Q: What does PBE+U+D3(BJ) give for Zn4Te3S [P-43m]?
A: The ω_max(Γ) of the simulation cell is 263.0 cm-1 and the excess enthalpy over a mechanical mixture of F-43m ZnTe and F-43m ZnS is 40.70 meV atom⁻¹.